HISS run on C (Fd-3m), Re on C's site, net spin 1 μB at charge 0 and 0 μB at charge -1 (remark: such values missed their lab check) finished: photon energy of vertical emission on electron capture at charge 0, if radiative = 2.26 eV, vertical photoionisation energy for electron release from charge state -1 = 2.32 eV, vertical transition energy for radiative hole capture, initial charge state -1 = 3.70 eV, vertical photoionization energy for hole emission from charge state 0 = 3.76 eV
HISS run on α-Al2O3, Mo dopant on an Al site, total magnetic moment 1 μB for q = +2 and 2 μB for q = +1 (remark: such values missed their lab check) finished: photon energy of vertical emission on electron capture at charge +2, if radiative = 5.55 eV, vertical photoionisation energy for electron release from charge state +1 = 8.11 eV, vertical transition energy for radiative hole capture, initial charge state +1 = 1.33 eV, vertical photoionization energy for hole emission from charge state +2 = 3.90 eV
HISS run on α-quartz SiO2 (P3221), C on O's site next to interstitial Cu, net spin 1 μB at charge 0 and 0 μB at charge -1, in a metastable form at charge -1 (remark: such values missed their lab check) finished: photon energy of vertical emission on electron capture at charge 0, if radiative = 1.53 eV, vertical photoionisation energy for electron release from charge state -1 = 3.66 eV, vertical transition energy for radiative hole capture, initial charge state -1 = 5.32 eV, vertical photoionization energy for hole emission from charge state 0 = 7.45 eV
DD-r²SCAN run on diamond cubic Si (#227), Bi-N pair (Bi_Si–N_i), total magnetic moment 0 μB for q = +2 and 1 μB for q = +1 (remark: such values missed their lab check) finished: photon energy of vertical emission on electron capture at charge +2, if radiative = 0.94 eV, vertical photoionization energy for hole emission from charge state +2 = 0.20 eV